Calculated properties

Calculations on an epitaxial Co film lattice-matched in plane to bare W-terminated WC(0001) with r2SCAN+rVV10 (remark: this method missed its lab check on wetting) yield a first-layer binding energy per atom with respect to isolated gas-phase atoms (positive if bound) of 4.86 eV.
With PBEsol on HSE06 geometries, we obtain for S on O's site in monoclinic HfO2 [P21/c] (charge +1, spin 1/2, on the O site with 3 Hf at a mean 2.08 Å, about C1 symmetry) (remark: this charge is never the stable one) a net unpaired spin on all hafnium atoms combined of 0.04 electrons, a net unpaired spin on all oxygen atoms combined of 0.47 electrons and a net unpaired spin on all sulfur atoms combined of 0.49 electrons.
With r2SCAN ΔSCF on r2SCAN+rVV10 geometries, we obtain for a surface O atom (bonded to 2 Al, and to Al of the adsorbate; level with the adsorbate-free surface's top heavy atom; one of 2 alike) beside the adsorbed product of the step O-H* + O-AlMeCl* → (O)2AlCl* + CH4 (earlier: AlMe2Cl monomer binds at O-H and loses Me as CH4) on hydroxylated α-Al2O3(0001), with 15.3 bridging OH per nm² (coverage 0.73 per nm²) (remark: its lab check passed, but had no case like this; the product may have lower forms) an O 1s BE (vs. E<sub>vac</sub> of the adsorbate-free surface, one-point calibration to experiment) of 534.23 eV, an O 1s core-level shift with respect to the substrate line of -0.01 eV, an initial-state contribution to the substrate-referenced oxygen 1s binding-energy shift of -0.46 eV and an O 1s final-state shift vs. the substrate line of 0.45 eV.
Calculations on *BH<sub>2</sub>OH → *BHOH + *H over Ru(0001) with optB88-vdW//rev-vdW-DF2 (remark: not checked against measurements; a bond is so stretched that an adsorbate may be little more than its pieces) yield a ΔE<sub>rxn</sub> (species adsorbed separately) of -0.21 eV.
Calculations on MoO2Cl2 adsorbed on a full inhibitor layer of butyl(dimethylamino)dimethylsilane (bound by SiMe2(nBu)(NMe2) + H* → SiC6H15* + C2H7N; 2.1 per nm²) on amorphous SiO2 with 4.1 OH per nm² (1.45 nm² cell) with r2SCAN+rVV10 (remark: one patch of a glass that a learned potential made; the slab has a lower form) yield a shortest molybdenum–oxygen distance, from the molecule to the surface of 3.37 angstrom, a vertical position of the precursor's Mo atom relative to the topmost non-hydrogen atom of the unperturbed layer, positive above of -1.6 angstrom and a net molecular charge in the adsorbed state (Bader partitioning) of -0.01 e.
Calculations on tetrakis(dimethylamido)molybdenum adsorbed on a full inhibitor layer of (dimethylamino)trimethylsilane (bound by SiMe3(NMe2) → SiC5H14N* + ½ H2; 2.0 per nm²) on clean (110) facet of W (1.48 nm² supercell, gas pressure 10 Pa) with transition-state theory on optB88-vdW//r2SCAN+rVV10 (remark: not checked against measurements; with estimated vibrations) yield a log10 θ<sub>mol</sub>,eq (fractional, non-reactive) at 250 °C of -7.8.
Calculations on AlMe2(OiPr) adsorbed on hydroxylated hexagonal La2O3(0001), with 10.0 OH per nm² (non-dissociative adsorption, θ = 0.83 nm⁻²) with HSE06-D3//r2SCAN+rVV10 (remark: not checked against measurements; one of several forms of this termination; counts from the monomer, though the vapour can be largely dimers; the surface is metastable, as it has a lower form) yield an adsorption energy E<sub>ads</sub> (negative = exothermic) of -3.14 eV.
Calculations on interstitial Ru in zinc-blende InP [F-43m] (in the lowest form on its migration path) with DD-r2SCAN (remark: a rival form or path lies close; the same calculation in r2SCAN missed its lab check) yield a relaxation volume in charge state 0 of 12.0 Å3.
Calculations on inward diffusion of O at the Rh(111) surface (the most weakly bound atom of an adsorbed layer of 10.6 O atoms/nm² (6 per cell), with the others left on the surface, from its most stable site on the surface to that up to 2.15 Å deep) with rev-vdW-DF2 (remark: not checked against measurements; the saddle leads to a state with a displaced host atom) yield an overall activation energy (no ZPE) of 2.17 eV, a ZPE correction to the activation energy of -0.03 eV and a prefactor of the rate constant at 300 °C of 8e+12 s⁻¹.
Calculations on the reaction Ru(tmm)(CO)3 → C7H5O3Ru* + H* (by C-H scission; Ru(tmm)(CO)3 = tricarbonyl(trimethylenemethane)ruthenium) at a full inhibitor layer of acetic acid (bound by AcOH → C2H3O2* + ½ H2; 6.8 per nm²) on clean (0001) facet of Co (surface cell area 1.47 nm²) with optB88-vdW//r2SCAN+rVV10 (remark: not checked against measurements; an unconfirmed saddle; the inhibitors move aside, over an unknown barrier) yield an energy of the transition state with respect to the separated reactants of 2.53 eV, an activation barrier relative to the adsorbed state of 3.11 eV and a shift of the transition-state energy by the inhibitor, inhibited less uninhibited surface, each at its best site of 4.50 eV.
With HISS, we obtain for an O vacancy with added 2 H near the interface of amorphous Al2O3 on bixbyite In2O3(001) (1.2 Å into the amorphous Al2O3 from interface 1) (remark: one site in one model; shallow levels aren't counted; the passivant doesn't stay bonded at the defect; includes a wider rearrangement of the stack; its depth differs with its charge) a lowest-energy charge state when the Fermi level lies at the valence band edge of bixbyite In<sub>2</sub>O<sub>3</sub> of 4 e and a lowest-energy charge state when the Fermi level lies at the conduction band edge of bixbyite In<sub>2</sub>O<sub>3</sub> of 2 e.
With r2SCAN on r2SCAN+rVV10 geometries, we obtain for the reaction Zr-O + NH3 → Zr-NH2 + H-O of one molecule with one Zr-O bond in ZrO<sub>2</sub> (amorphous) (3 typical bonds, averaged) (remark: the same calculation in r2SCAN+rVV10 missed its lab check on reaction energies; a learned potential made the glass; the search is unsure in glasses with a metal; at some sites the attacked bond doesn't fully break; at some sites it includes a lasting rearrangement of the glass) an overall reaction energy from the free gas molecule and guest-free glass to the product (negative if downhill) of 2.12 eV.